Calculated properties

| Formula | Space group | Method | Result |
|---|---|---|---|
| Ba2 Mn1 O6 V1 | Pmm2 | DFT-PBEsol | formation energy -2.6 eV per atom |
| PbZnTe2 | R-3m | DFT-PBE | density 7.475 g/cm³; mean distance to the nearest neighbour 3.012 Å; lattice constant a 4.328 Å; lattice constant c 21.68 Å; mean distance from the Pb site to its 6 nearest neighbours 3.250 Å |